According to r²SCAN+D3(BJ), La4TeSe3Cl4 in Fmm2 has a formation energy per atom of -2.4 eV/atom.